Simulation summary

monoclinic HfO2 (P21/c), Sn on Hf's site next to Y on Hf's site, charge +1, spin 1, about C1 symmetry, nucleus: O with 1 Sn at 2.01 Å, 1 Hf at 2.10 Å, 1 O at 2.25 Å and 1 Y at 2.38 Å, 3.02 Å from the atom with the most spin
functional: r2SCAN on HSE06 geometries
e²qQ/h for ¹⁷O: 5.74 MHz
Voronoi spin population of the atom: 0.349 electrons

beta-gallium oxide, Fe-Zn pair (FeGa–ZnGa), charge +2, spin 3, on the Ga site with 4 O at a mean 1.84 Å and the Ga site with 6 O at a mean 2.00 Å, about C1 symmetry, nucleus: O with 3 Ga at 1.87 to 2.04 Å, 5.77 Å from the atom with the most spin
functional: DD-PBE0 on HSE06 geometries
remark: the ground state is unsure; the sign means little, as η is near 1
e²qQ/h for ¹⁷O: 0.71 MHz

monoclinic zirconia (No. 14), Y-H pair (Y_Zr–H_i), charge +1, spin 1/2, about C1 symmetry, nucleus: O with 2 Zr at 2.03 to 2.10 Å and 1 Y at 2.16 Å, 2.74 Å from the atom with the most spin
functional: DD-PBE0 on HSE06 geometries
remark: a lower, rearranged state exists; the sign means little, as η is near 1
e²qQ/h for ¹⁷O: 1.14 MHz

HfZrO4 (HZO) (No. 7), Si-Ta pair (SiHf–TaHf), polar orthorhombic phase, Hf and Zr in alternate (001) planes, charge 0, spin 1/2, about C1 symmetry, nucleus: O with 1 Ta at 1.95 Å and 2 Zr at 2.03 to 2.11 Å, 1.95 Å from the atom with the most spin
functional: r2SCAN on HSE06 geometries
remark: this charge is never the stable one
e²qQ/h for ¹⁷O: 1.51 MHz
Voronoi spin population of the atom: 0.015 electrons

zircon-type ZrSiO4, Al-P pair (AlSi–PSi), charge +1, spin 1/2, about Cs symmetry, nucleus: O with 1 Si at 1.63 Å and 2 Zr at 2.12 to 2.31 Å, 2.79 Å from the atom with the most spin, mean of 2 alike
functional: r2SCAN on HSE06 geometries
e²qQ/h for ¹⁷O: 2.54 MHz
Voronoi spin population of the atom: 0.042 electrons

rutile (titanium dioxide), substitutional Y impurity at the Ti site (YTi), charge 0, spin 1/2, about C1 symmetry, nucleus: O with 3 Ti at 1.92 to 2.05 Å, 2.75 Å from the atom with the most spin
functional: HSE06
remark: the sign means little, as η is near 1
e²qQ/h for ¹⁷O: 1.74 MHz
η: 0.91

α-alumina, Ga-Mg pair (GaAl–MgAl), charge 0, spin 1/2, about C1 symmetry, nucleus: O with 2 Al at 1.84 to 1.95 Å and 1 Mg at 2.02 Å, with the most spin
functional: r2SCAN on HSE06 geometries
e²qQ/h for ¹⁷O: -10.9 MHz
Voronoi spin population of the atom: 0.598 electrons

HfSiO4 (I41/amd), Ni on Hf's site, charge -2, spin 1, about C2v symmetry, nucleus: O with 1 Si at 1.61 Å, 1 Hf at 2.16 Å and 1 Ni at 2.20 Å, 2.2 Å from the atom with the most spin, mean of 2 alike
functional: DD-PBE0 on HSE06 geometries
remark: the sign means little, as η is near 1
e²qQ/h for ¹⁷O: -2.83 MHz

ZnO (zinc oxide), substitutional Pd impurity at the Zn site (PdZn), charge +1, spin 3/2, about C3v symmetry, nucleus: O with 4 Zn at 1.95 to 1.98 Å, 4.99 Å from the atom with the most spin, mean of 6 alike
functional: r2SCAN on HSE06 geometries
e²qQ/h for ¹⁷O: -0.31 MHz
Voronoi spin population of the atom: 0.011 electrons

MgO (Fm-3m), Li on Mg's site next to Na on Mg's site, charge -1, spin 1/2, about Cs symmetry, nucleus: O with 5 Mg at 2.07 to 2.10 Å and 1 Li at 2.14 Å, 3.07 Å from the atom with the most spin, mean of 2 alike
functional: r2SCAN on HSE06 geometries
remark: HSE06, which gave the structure, may spread the hole too far
e²qQ/h for ¹⁷O: -0.73 MHz
Voronoi spin population of the atom: 0.029 electrons

alpha-quartz SiO2 (P3221), Ga on Si's site next to Ga on Si's site, charge -1, spin 1/2, about C1 symmetry, nucleus: O with 1 Si at 1.58 Å and 1 Ga at 1.78 Å, 2.91 Å from the atom with the most spin
functional: r2SCAN on HSE06 geometries
e²qQ/h for ¹⁷O: -4.78 MHz
Voronoi spin population of the atom: 0.037 electrons

C (carbon) (No. 227), B-O pair (BC–OC), charge -2, spin 1/2, about C1 symmetry, nucleus: O with 1 C at 1.34 Å and 1 B at 1.44 Å, part of the defect, 1.99 Å from the atom with the most spin
functional: r2SCAN on HSE06 geometries
e²qQ/h for ¹⁷O: -10.4 MHz
Voronoi spin population of the atom: 0.115 electrons